Computed values

compound; system; functional; remark; shortest bond length Al-N [Å]; longest bond length Al-N [Å]; bond length Al-F [Å]
AlN(0001) with 75% F coverage relative to the top-layer Al sites; "surface Al atom (bonded to 3 N and F; 1.8 Å below the adsorbate-free surface's top heavy atom) beside intact adsorbed HCl, surface coverage 1.00 nm⁻²"; r2SCAN+rVV10; "the slab has an unscreened polarization field; at best metastable, as a reacted form is lower; a bond of the surface opens"; 1.86; 1.93; 1.97